Calculated properties

- TiRh2Al5 (Cm, #8), using the TiNi2Al5 cell parameters: TM theoretical E_gap 0.0 eV
- Sc2O3 (Pbca), +3.6% biaxial strain in the (100) plane, other dimensions held: GW (G0W0@r2SCAN) theoretical E_gap 6.1 eV [experiment: unstrained Sc2O3 (cubic, Ia-3): band gap = 6.0 eV]
- Ni3P2 (P-4m2, #115), uniaxial strain ε = +1% along [100]: LDA theoretical E_gap 0.0 eV
- Ru3RhAl4 (Cmmm, #65): SCAN theoretical E_gap 0.0 eV
- Si2CGe (Cmm2), +1% uniaxial strain along [001]: LDA theoretical E_gap 0.0 eV
- MoPt4Ni4 (I4/mmm): TM theoretical E_gap 0.0 eV
- ZrHfS3Se (Cm): LDA theoretical E_gap 0.4 eV
- Nb2GeSe2 (R-3m, #166): r2SCAN+rVV10 theoretical E_gap 0.0 eV